Computed values

With vdW-DF2, we obtain for CoNi4 in Immm (on the lattice of RuNi4) a total magnetic moment per atom of 0.83 μB/atom.

Calculations on In2CrO6 in I-42m (on the lattice of In2MoO6) with LAK yield a calculated E_gap of 1.78 eV.